Computed values

Al3GaAsP2Sb in #8; PBEsol; me* 0.18 mₑ
MgLi2GeSe2S2 in #5; GAM (remark: doubtful); me* 0.71 mₑ
Sc4PN3 in #221; HISS (remark: doubtful: the gap is so narrow that the bands may be inverted); me* 0.11 mₑ
PbPt2Zr2Si in #160; HLE17; me* 0.87 mₑ
HfPt2O6 in P-31m; LDA (remark: doubtful); me* 0.79 mₑ
BiLiKRb in #11; SCAN; me* 0.13 mₑ
Rb2SnH6 in Fm-3m; MGGAC; me* 0.43 mₑ
Th4N4BrF3 in I4mm; EV93; me* 1.17 mₑ
Cd8S2Te3Se3 in #1; r2SCAN; me* 0.11 mₑ
Zn3BeS3Te in #156; BEEF-vdW; me* 0.17 mₑ
CdSrO2 in #166; HSE06; me* 0.29 mₑ
AuRbH3 in #139; r2SCAN (remark: doubtful); me* 0.37 mₑ